DFT results

crystal  space group  system  method  remark  result
monoclinic SrLa2Re4O12  Pm, #6  -  HSE06  -  density 8.89 g/cm³; energy above competing phases 96 meV/atom
monoclinic YGaTeO6  P21, #4  -  r2SCAN  -  volume 12.0 Å³ per atom
orthorhombic VO  Pmmn, #59  double counting: following, bands: pbesol, kelvin: 600  PBEsol+DMFT at 600 K, paramagnetic  -  paramagnet's gap by DMFT 2.2 eV; paramagnet's largest lasting local moment along one axis by DMFT 2.86 μB; largest instantaneous local moment along one axis by DMFT 2.94 μB
monoclinic Mg2Sc2Te5  Cm, #8  -  r²SCAN+rVV10  -  volume 29.2 Å³ per atom
orthorhombic Ti2Si5  Cmcm, #63  -  r2SCAN  -  volume 14.8 Å³ per atom
GeN  P21/m  -  r2SCAN  -  volume 13.7 Å³ per atom
V2MoO8  C2/m  -  the RPA on a reaction (on r²SCAN's orbitals, with some energies from r²SCAN)  from its rivals  mean voltage with Li down to 0.05 V by the RPA 1.62 V
rhombohedral Y2Co3Al  R-3m, #166  -  r2SCAN  -  shear modulus 38 GPa; Young's modulus 102 GPa
V2OCl4  Pnna  -  r²SCAN+U+rVV10  -  formation energy -1.65 eV per atom
In2BiAs  I-42d  -  r²SCAN+rVV10  -  shear modulus 22 GPa; Young's modulus 57 GPa
tetragonal LaYCrO6  P4/nmm, #129  -  r2SCAN  -  magnetic moment 0.00 μB per atom
Bi2Cr4V3Te6  P-3m1  -  r²SCAN+rVV10  -  density 7.27 g/cm³; energy above competing phases 102 meV/atom; cohesive energy 3.61 eV/atom; states at Fermi level 0.57 per eV per atom
orthorhombic MoMn3AlAs4  Pmn21, #31  -  r²SCAN+rVV10  -  formation energy -0.34 eV per atom
triclinic CuBi3  P-1, #2  -  r²SCAN+rVV10  -  density 9.74 g/cm³; energy above competing phases 23 meV/atom; cohesive energy 2.92 eV/atom; states at Fermi level 0.19 per eV per atom
orthorhombic AlTiSe3  Cmc21, #36  -  HSE06+D3  the magnetic order is undecided  largest atomic moment 0.84 μB; magnetisation 0.10 T; lead of parallel spins over the best other order -1 meV per magnetic atom
BaAs2O6  Fd-3m  -  a fit to the RPA's screening (on r²SCAN's bands)  -  inverse range of the screening 1.43 Å⁻¹
tetragonal Co4Pd4Zn  I4/mmm, #139  -  r2SCAN  -  density 10.19 g/cm³; energy above competing phases 112 meV/atom; cohesive energy 4.14 eV/atom; states at Fermi level 0.66 per eV per atom
monoclinic Au5SbS4  P21, #4  -  r²SCAN+rVV10  -  volume 23.4 Å³ per atom
monoclinic K4BN2Cl  P21/c, #14  -  r2SCAN  -  formation energy -0.94 eV per atom
tetragonal Ag2CdGeO4  I-4, #82  -  r2SCAN  -  magnetic moment 0.00 μB per atom
tetragonal Mn3B  I-4, #82  double counting: fixed, bands: pbesol, kelvin: 600  PBEsol+DMFT at 600 K with a fixed double counting  -  magnetic ions' share of the states at the poorer edge of the gap by DMFT, taken as 0 if there is no gap or a wide band sets it 0.00 %
orthorhombic CuCoO2  Pca21, #29  -  r²SCAN+U  -  gain of the lowest order found, collinear or not, over the try's own 0.0 meV per magnetic atom; gain of a non-collinear order with the crystal held 0.0 meV per magnetic atom; gain of a non-collinear order over the lowest collinear one 0.0 meV per magnetic atom; gain of a non-coplanar order over the lowest flat or collinear one 0.0 meV per magnetic atom; lead of the lowest order, collinear or not, over parallel spins 132 meV per magnetic atom; magnetisation with spins free to turn 0.00 T
monoclinic VPd3S  Cc, #9  -  r2SCAN  -  volume 14.9 Å³ per atom
tetragonal TiCo3  I4/mmm, #139  -  r2SCAN  -  bulk modulus 181 GPa
orthorhombic BiGa2O5  Pnnm, #58  -  r²SCAN+rVV10  -  formation energy -1.73 eV per atom
Nb9PdAs7  P-6  (12-30) surface  r2SCAN  perhaps lowered by a distortion  surface energy 1.91 J/m²
cubic Ta3N4  I-43d, #220  -  r2SCAN  -  magnetic moment 0.00 μB per atom
tetragonal LaCu2Au4  I4/mmm, #139  -  r2SCAN  -  formation energy -0.41 eV per atom
monoclinic Pt2TeSe4  C2/m, #12  -  r²SCAN+rVV10  -  density 8.72 g/cm³; energy above competing phases 28 meV/atom; cohesive energy 4.00 eV/atom; states at Fermi level 0.08 per eV per atom
tetragonal LaCu2  I41/amd, #141  -  r2SCAN  -  density 7.06 g/cm³; cohesive energy 4.09 eV/atom; states at Fermi level 0.61 per eV per atom
tetragonal V3Rh2  I4/mmm, #139  -  r2SCAN  -  formation energy -0.33 eV per atom
cyclododecasulfur (S)  -  (013) surface plane  r²SCAN+D4  -  surface energy 0.13 J/m²